Q: What does r²SCAN give for an excess Si atom in non-crystalline Ir45Ta55 (relaxation started from the biggest holes in the network, averaged over sites) (remark: a learned potential made the glass)?
A: The Bader partial charge of silicon at the transition state of the lowest-activation-energy hop is 0.19 e, the Bader atomic volume of Si at the saddle point of the lowest-barrier jump is 12.6 Å^3, the magnetic moment of Si at the saddle point of the jump with the lowest migration barrier is 0 μ_B and the distance from Si to its nearest atom at the easiest hop's saddle is 2.31 angstrom.

Task: estimate the r2SCAN+rVV10 on r2SCAN geometries result for the recoil ejection of Ti from the surface of initially bare TiN(100), with N replaced by O at 1.4 per nm² (Ti kicked along the outward surface normal, bonded by 4 Ti-N and 1 Ti-O bonds, 0.20 Å beneath the topmost atom, 0.71 nm² supercell, T = 0 K) (remark: not checked against measurements; the free atom's calculated spin isn't the real one's).
Answer: vertical dissociation energy for removing a neutral titanium atom at fixed geometry 9.10 eV

Task: estimate the ωB97M-V//ωB97X-D3(BJ) result for gaseous CuO (name: copper monoxide) (remark: unsure, as CCSD(T) disagrees).
Answer: electron affinity E(optimized neutral) − E(optimized anion) 1.38 eV

Task: estimate the LAK on r2SCAN geometries result for an O atom (neighbours Ga at 1.84 Å (which has 5 O), Zn at 1.88 Å (4 O), Zn at 1.94 Å (4 O); 2.76 Å from the defect) at an O vacancy holding one H (charge +1; as H on metal; the missing O was bonded to 1 In, 1 Ga and 1 Zn; nearest metals Zn at 1.9 Å, In at 2.2 Å, In at 3.0 Å, Zn at 3.1 Å and Zn at 3.1 Å) in a-In–Ga–Zn–O with cation ratio In:Ga:Zn = 2:1:3 (remark: such values missed their lab check; a learned potential made the glass; includes a lasting rearrangement of the glass).
Answer: C_Q (e²qQ/h) of ¹⁷O 2.28 MHz and ηQ 0.33